Simulation summary

At the r2SCAN+rVV10 level, the reaction GeH2* → GeH* + H* (decomposition of an adsorbed fragment; the group's H moves to a surface Si atom that is bonded to its site) bridging neighbouring atoms of two dimers in one row (Si and Si) on clean Si(001)-(2×1) apart from the reaction site (2.36 nm² cell) (remark: a state with two lone dangling bonds may have a lower, spin-polarized form) shows a length of the newly formed H-Si bond in the product of 1.49 Å.